First-principles data

We ran HSE12 on the (11-20) surface of BaNi2Si in P63/mmc (10.0 Å film) and found that its work function Φ is 2.7 eV.

When the (010) surface of La6GeTe5 in C2/m (20.2 Å film) is calculated with r2SCAN+rVV10, the work function Φ is 2.8 eV.

When a (100)-oriented surface of Sr$_2$GaSbP in P2$_1$/m (slab thickness = 13.9 Å) is calculated with r²SCAN, the work function Φ is 2.9 eV.

We ran GGA-PBEsol on a (100)-oriented surface of Sr$_3$Al$_2$Sn$_2$ in Immm (slab thickness = 4.5 Å) and found that its work function Φ is 2.9 eV.

When a (0001) film of Pt2Cu (about 13 Å thick, with Pd for the outermost Pt) is calculated with HSE12, the work function Φ is 5.3 eV.

When a (0001)-oriented surface of Fe$_4$Co$_3$ in R$\bar{3}$m (slab thickness = 11.3 Å) is calculated with BEEF-vdW, the work function Φ is 4.2 eV.

We ran r²SCAN on the (100) surface of Co4Ni8Cu in C2/m (7.7 Å film) and found that its work function Φ is 4.3 eV.

We ran DFT-LDA on a (100)-oriented surface of ordered SnAs$_{0.8}$P$_{0.2}$ in I4/mmm (slab thickness = 8.0 Å) and found that its work function Φ is 5.1 eV.

We ran BEEF-vdW on a (11$\bar{2}$0)-oriented surface of Zr$_4$ZnInC$_2$ in P$\bar{6}$m2 (slab thickness = 8.3 Å) and found that its work function Φ is 3.3 eV.

We ran HISS on a (10$\bar{1}$0)-oriented surface of Y$_3$Pd$_2$Zn in P$\bar{3}$m1 (slab thickness = 12.8 Å) and found that its work function Φ is 3.3 eV.

When a (100)-oriented surface of HfRuNiSi$_2$ in I$\bar{4}$m2 (slab thickness = 7.6 Å) is calculated with GGA-PBEsol, the work function Φ is 4.6 eV.

When the (0001) surface of Co3Sn4 in R-3m (8.8 Å film) is calculated with DFT-LDA, the work function Φ is 4.3 eV.

We ran GGA-PBEsol on a (11$\bar{2}$0)-oriented surface of Co$_4$PdNi in P3m1 (slab thickness = 6.3 Å) and found that its work function Φ is 4.6 eV.

We ran HSE on the (11-20) surface of Fe3Co2Ni in P3m1 (3.7 Å film) (remark: not the ground state; doubtful) and found that its work function Φ is 3.6 eV.

When the (001) surface of Mn5Fe2 in C2/c (9.4 Å film) is calculated with GGA-PBEsol (remark: doubtful), the work function Φ is 4.2 eV.

We ran GGA-PBEsol on the (100) surface of In3Sn in I4/mmm (4.7 Å film) and found that its work function Φ is 4.2 eV.

We ran HSEsol on the (0001) surface of Rh2In3 in P-3m1 (16.4 Å film) and found that its work function Φ is 4.3 eV.

We ran GGA-PBEsol on a (010)-oriented surface of Sc$_2$PtPdGa$_4$ in Amm2 (slab thickness = 6.3 Å) and found that its work function Φ is 4.4 eV.

When a (10$\bar{1}$0)-oriented surface of La$_3$AuAl$_3$Si$_2$ in P$\bar{6}$2m (slab thickness = 6.2 Å) is calculated with HISS, the work function Φ is 2.5 eV.

When a (100)-oriented surface of Ti$_2$Ga$_3$ in P4/m (slab thickness = 9.3 Å) is calculated with r²SCAN, the work function Φ is 4.1 eV.

When a (101)-oriented surface of Nb$_2$Si in I4/mcm (slab thickness = 9.8 Å) is calculated with r2SCAN+SOC, the work function Φ is 3.8 eV.

We ran SCAN+rVV10 on a (101) thin film of TaRu$_3$Ge$_2$ (thickness ≈ 11 Å, indices referred to the ordered cell) and found that its work function Φ is 4.7 eV.

Experiment gives FeB (Pnma) a work function of 3.6 eV. We ran GGA-PBEsol on a (001)-oriented surface of beta-FeB (slab thickness = 7.9 Å) and found that its work function Φ is 4.8 eV.

We ran GGA-PBEsol on a (010)-oriented surface of CuGe$_2$As$_3$ in Imm2 (slab thickness = 5.9 Å) and found that its work function Φ is 4.8 eV.

When the (010) surface of Ca4AuSnN2 in Amm2 (5.2 Å film) is calculated with HSEsol, the work function Φ is 3.1 eV.

We ran GGA-PBEsol on a (0001)-oriented surface of PdAg$_3$ in P6$_3$/mmc (slab thickness = 11.6 Å) and found that its work function Φ is 4.8 eV.

When a (10$\bar{1}$1)-oriented surface of ScHf$_2$Zr$_4$ in R$\bar{3}$m (slab thickness = 8.2 Å) is calculated with HSE, the work function Φ is 3.7 eV.

When a (010)-oriented surface of Ni$_5$As$_2$ in Ibam (slab thickness = 11.2 Å) is calculated with HSE12s, the work function Φ is 4.5 eV.

When the (11-20) surface of Co5Pd3 in P3m1 (3.9 Å film) is calculated with GGA-PBEsol, the work function Φ is 4.7 eV.

When a (110)-oriented surface of Sc$_4$ZrRh$_5$ in P4/mmm (slab thickness = 9.1 Å) is calculated with optB88-vdW, the work function Φ is 4.3 eV.

We ran DFT-LDA on the (11-20) surface of TiCuAl in P-6m2 (8.4 Å film) and found that its work function Φ is 4.6 eV.

When a (001)-oriented surface of MgPd$_2$Ag$_6$ in C2/m (slab thickness = 18.0 Å) is calculated with r²SCAN, the work function Φ is 4.3 eV.